ωB97M-V/C-PCM//B3LYP-D4 run on Si-Br cleavage reaction between the HF2⁻ anion and halogen-etched silicon in aqueous media (cluster model: Si(SiH3)3-Br), 1 additional explicit water molecule(s), etchant 1 mol/L, associative pathway (remark: this method missed its lab check; no saddle was found, so a constrained structure stands in for it; with so few waters the separated reactants lie too high, so the etchant seems too reactive) finished: Gibbs energy of the Si–Br cleavage transition state (TS2) at 25 °C measured from the reactants at infinite separation = -20.4 kJ/mol
ωB97M-V/SMD//B3LYP-D4 run on Si-O bond-breaking step in wet etching of Al silicate by aqueous HF2⁻ (cluster model SiF3-OAl(OH)2(H2O)), associative attack at 1 molar etchant, with 3 more water molecules included explicitly (remark: this method missed its lab check; another path, with a much lower barrier, may be taken instead; the metal has fewer neighbors than in many solids, so may react far more easily than its film; the metal may hold too few waters; forms with a further bridge, which can be much lower, were left out) finished: gas-phase electronic energy term in the Gibbs free energy barrier ΔG‡ at 25 °C = -11.9 kJ/mol, continuum solvation contribution to ΔG‡ at 25 °C = 65.5 kJ/mol, ZPE contribution to ΔG‡ at 25 °C = -5.0 kJ/mol, thermal enthalpy contribution to the Gibbs free energy of activation at 25 °C = 1.9 kJ/mol, entropy correction (-TΔS) to the Gibbs activation energy at 25 °C = -5.6 kJ/mol
r²SCAN ΔSCF on r²SCAN+rVV10 geometries run on clean wurtzite ZnO(10-10), surface O atom (bonded to 3 Zn, and to Al of the adsorbate; 0.8 Å below the adsorbate-free surface's top heavy atom) beside the adsorbed product of the step AlMe2* → AlMe* + Me* (earlier: AlMe3 monomer dissociates at its bond to Me), adsorbate coverage of 0.75 per nm² (remark: its lab check passed, but had no case like this; the product may have lower forms) finished: O 1s core-level binding energy (CLBE, from the surface's pre-adsorption vacuum level, aligned to one measured peak) = 536.09 eV, XPS chemical shift of O 1s from the substrate component = 0.62 eV, initial-state part of BE(O 1s) − BE(substrate O 1s) = 0.35 eV, core-hole screening contribution to the O 1s BE shift relative to the substrate signal = 0.27 eV
r²SCAN on HSE06 geometries run on sinoite (Si2N2O), Si-site Sc, charge 0, spin 1/2, about C1 symmetry, nucleus: O with 2 Si at 1.61 to 1.64 Å, 2.64 Å from the atom with the most spin (remark: in a test radical the isotropic part was over 25% off the all-electron value) finished: ¹⁷O A_iso = -12.6 MHz, uniaxial hyperfine constant b of the oxygen-17 nucleus (A∥ = a + 2b) = -5.26 MHz
r²SCAN on HSE06 geometries run on beta-Si3N4, Si-site Os, charge -1, spin 1/2, about Cs symmetry, nucleus: Si with 4 N at 1.67 to 1.73 Å, 3.15 Å from the atom with the most spin (remark: the isotropic part lacks core polarization) finished: ²⁹Si isotropic hyperfine coupling constant = -13.1 MHz, anisotropic ²⁹Si hyperfine constant b (A∥ = a + 2b) = -1.54 MHz
LAK on r²SCAN geometries run on amorphous oxide with a metal composition of In:Ga:Zn = 4:1:1, O atom (bonded to 2 In and 1 Ga; 3.16 Å from the defect) at interstitial H (charge +1; as a hydroxyl; nearest metals Zn at 2.4 Å, Zn at 2.5 Å, In at 2.6 Å, Ga at 2.6 Å and Ga at 2.8 Å) (remark: such values missed their lab check; a learned potential made the glass) finished: ¹⁷O QCC (C_Q) = 4.80 MHz
r²SCAN run on bare Si(100), with buckled dimers (p(2×2)), one impact of a neutral 50 eV Kr atom, incident along the normal, aimed at a point 0.1 Å from the highest Si atom, on a line that passes 0.10 Å from Si at the top and 1.82 Å from Si 1.4 Å below the top, slab at 0 K, at the moment of the greatest force on the projectile (remark: not checked against measurements; one trajectory, not a mean) finished: potential energy U, with U = 0 for the slab at rest and the projectile infinitely far away = 11.97 eV
binary-encounter-Bethe (BEB) theory on Hartree-Fock orbitals with an ωB97M-V threshold run on gaseous GeF2(OH)2, name: difluorodihydroxygermane (remark: this method missed its lab check) finished: maximum total ionisation cross section by electron impact = 7.42 Å²
r²SCAN run on zinc-blende SiGe, complex of F in an interstitial position and Si-site P, an ordered alloy, charge 0, Cs symmetry, atom: the defect's P, with 4 Ge and 1 F as neighbours finished: single-atom spring constant k_max along the stiffest direction with all other atoms clamped = 13.3 eV/Å², on-site IFC (intermediate axis, other atoms fixed) = 10.9 eV/Å², on-site IFC (softest axis, other atoms fixed) = 10.8 eV/Å²
PBE0-D3(BJ)/SMD//B3LYP-D4 with no outer waters run on aqueous-phase ligand substitution step [Hf(OH)6]²⁻ + C6H6O ⇄ [Hf(C6H5O)(OH)5]²⁻ + H2O, ligand, in any protonation state: phenolate (remark: not checked against measurements, and ωB97M-V/SMD's mean absolute error on binding constants is 9.3 log units) finished: log K at 25 °C = 3.1
r²SCAN with semicore states run on amorphous oxide of In and Zn in the atomic ratio 1:1, 90 O atoms, defect-free, melt-quenched sample 6 (remark: such values missed their lab check; a learned potential made the glass) finished: ¹⁷O C_Q magnitude averaged over all sites = 2.63 MHz, ¹⁷O QCC C_Q (mean magnitude over the 15 oxygen atoms coordinated to 3 metal centers) = 4.09 MHz, ¹⁷O QCC C_Q (mean magnitude over the 72 oxygen atoms coordinated to 4 metal centers) = 2.40 MHz, ¹⁷O QCC C_Q (mean magnitude over the 3 oxygen atoms coordinated to 5 metal centers) = 0.94 MHz
r²SCAN ΔSCF run on beta-Ga2O3, Ga-site Ag, charge +2, on the Ga site with 6 O at 1.94 to 2.07 Å, atom: Ga with 4 O at 1.83 to 1.89 Å, 3.4 Å from the defect (remark: such values missed their lab check, which had only other elements) finished: initial-state term of ΔEB(Ga 2p) (defective minus perfect crystal, same site) = 0.82 eV
r²SCAN run on ZrSiO4 [I4_1/amd, tetragonal], complex of an O-site vacancy and Si-site Al, charge +1, atom: O with 1 Al at 1.72 Å and 2 Zr at 2.04 to 2.28 Å, 1.7 Å from the defect finished: O Bader charge q (ground state) = -1.42 e, Δq_Bader(O) relative to the pristine bulk = 0.06 e
HSE06+D3(BJ)//r²SCAN+rVV10 run on Nb_2 on clean monoclinic HfO2(-111), lowest-energy isomer identified, without surface reaction (remark: the same calculation in r2SCAN+rVV10 missed its lab check; rests on an intact structure that is metastable against reacting with the surface) finished: energy gain per atom on clustering of isolated adatoms (positive if clustering is favorable) = 1.26 eV, detachment energy of one atom to an isolated adatom = 2.51 eV
PBEsol on r²SCAN geometries run on TaN [P-6m2, hexagonal], Pt in an interstitial position (remark: not checked against measurements; it pushes an atom of N off its site) finished: dissolution energy of Pt, referenced to bulk Pt = 12.09 eV
BEEF-vdW on rescaled rev-vdW-DF2 geometries run on single Sc-for-Ti substitution 1.3 Å under the terminating Al plane of Al3Ti(110) (remark: the same calculation in rev-vdW-DF2 missed its lab check on pure metals) finished: energy to replace one titanium atom with scandium using the elemental solids as reservoirs = 0.18 eV, impurity segregation energy, E(this site) − E(same site type 4.0 Å deep) = -0.02 eV